formula  symmetry  system  method  remark  result  experiment
Ta2NbC3  P-62c  -  PET-OMat-S (machine-learned potential)  without LO-TO splitting  highest Γ-point phonon frequency 747 1/cm  -
Al5InP6  P31m, No. 157  -  DFT-r2SCAN  -  softest optical mode frequency at q = 0 (negative if unstable) 91.14 1/cm  -
CaCr3O7  Pmmn, No. 59  -  PBE+U  -  lattice constant a 5.382 Å; cell parameter along the b axis 10.61 Å; c lattice constant 5.062 Å  -
beta-lithium beryllium silicate  -  -  DFT-PBEsol  -  shortest O nearest-neighbour distance 1.639 Å; longest O bond length in the first coordination shell 1.659 Å  -
HfO6Pb2Sn  P4mm, No. 99  P4mm-ordered, unlike-pair fraction 33%  DFT-r2SCAN  -  total energy with respect to the I4mm-ordered phase 8.069 meV atom⁻¹  -
SnSSe  P-6m2  -  PBE+D3(BJ)  -  volume per atom 22.9 Å³/atom  -
AlGa5N5P  Cm, No. 8  -  DFT-PBE  -  volume per atom 12.9 Å³/atom  -
C15 Mo2Zr  Fd-3m, No. 227  -  DFT-r2SCAN  -  lattice constant a 7.597 Å; ρ 8.577 g/cm^3; mean NN distance 2.841 Å; shortest Zr nearest-neighbour distance 3.150 Å; longest Zr bond length in the first coordination shell 3.290 Å  a = 7.598 Å (Laves), density 8605 kg/m³ (C15 Laves, polycrystal, X-ray density)